DFT results

Q: What does SOGGA give for FeNi5 [P4/mmm]?
A: The theoretical band gap is 0.00 eV.

Task: estimate the PBEsol result for ordered MgGeSb₀.₅As₁.₅ [C2, monoclinic].
Answer: theoretical band gap 0.46 eV

Task: estimate the HSE06 result for the bismuth lead tin oxide Bi₂PbSnO₆ [R3, rhombohedral].
Answer: theoretical band gap 3.24 eV

Task: estimate the rVV10 result for an isolated sheet of Mo1 Nb1 S2 Se2 [Cm, monoclinic] (1L).
Answer: theoretical band gap 0.00 eV

Task: estimate the HSE06+D3(BJ) result for a sheet of TaSnPt2Se8 [Pm] (2 layers).
Answer: theoretical band gap 0.00 eV

Q: What does HSE03 give for a (112̄0) slab of Pd-Ni-In-Bi compound PdNiIn₂Bi [P3m1, trigonal] (film 4.5 angstroms in thickness)?
A: The theoretical band gap is 0.00 eV.

Q: What does LDA give for As1 Ba1 F1 [Cmcm, orthorhombic]?
A: The theoretical band gap is 0.00 eV.

Q: What does LDA give for HfTiNi2 [R-3m]?
A: The theoretical band gap is 0.00 eV.

Task: estimate the HISS result for the (110) surface of NbVRu2 [P4/mmm] (8.2 Å film).
Answer: theoretical band gap 0.00 eV

Task: estimate the HSE06 result for a (110) slab of W-Al compound WAl [Fd3̄m, cubic] (film 8.8 angstroms in thickness).
Answer: theoretical band gap 0.00 eV

Task: estimate the TPSS result for the manganese iron boride MnFeB₈ [P2/m, monoclinic].
Answer: theoretical band gap 0.00 eV

Task: estimate the PBEsol+D3(BJ) result for the strontium magnesium bismuth phosphide Sr₄Mg₂Bi₃P [Cm, monoclinic].
Answer: theoretical band gap 0.43 eV

Task: estimate the PBEsol result for the (001) surface of BeP2 [P41212] (8.5 Å film).
Answer: theoretical band gap 1.15 eV

Task: estimate the HSE06 result for a (101̄1) slab of lithium cerium nitride Li₂CeN₂ [P3̄m1, trigonal] (film 10.7 angstroms in thickness).
Answer: theoretical band gap 2.60 eV

Task: estimate the WC result for the (001) surface of Mg2Au9 [C2/m] (6.2 Å film).
Answer: theoretical band gap 0.00 eV

Q: What does r2SCAN give for the Ti-Pt-Co-Cu compound Ti₂Pt₂CoCu₃ [Pm, monoclinic]?
A: The theoretical band gap is 0.00 eV.

Task: estimate the PBEsol+SOC result for Co2 In1 Ni2 Sb2 Sn1 [Pmm2, orthorhombic].
Answer: theoretical band gap 0.00 eV

Task: estimate the HSE06 result for a (112̄0) slab of barium ruthenium oxide BaRu₂O₆ [P3̄1m, trigonal] (film 5.3 angstroms in thickness).
Answer: theoretical band gap 0.88 eV

Task: estimate the HSE06 result for the Ti-Ta-Ru-Co compound Ti₃Ta₂Ru₄Co [P4mm, tetragonal].
Answer: theoretical band gap 0.00 eV

Q: What does MGGAC give for a (111) slab of Cs₂UBr₆ (cesium hexabromouranate(IV)) [Fm3̄m, cubic] (film 6.4 angstroms in thickness)?
A: The theoretical band gap is 1.75 eV.

Task: estimate the HSE06 result for a (100) slab of zirconium titanium nitride Zr₂TiN [Immm, orthorhombic] (film 6.6 angstroms in thickness).
Answer: theoretical band gap 0.00 eV

Q: What does HSE06+D3(BJ) give for a sheet of VSn2Se6 [C2/m] (2 layers) (remark: doubtful: the cells may differ in a second way, such as a distortion that only some of them made, so their differences needn't come from the stated change)?
A: The theoretical band gap is 0.28 eV.

Q: What does OFR2 give for the Sc-Ni-Al compound ScNiAl [P6̄2m, hexagonal]?
A: The theoretical band gap is 0.00 eV.

Task: estimate the HSE06 result for a (110) film of W2IrRh (about 8 Å thick, with Ni for the outermost Rh).
Answer: theoretical band gap 0.00 eV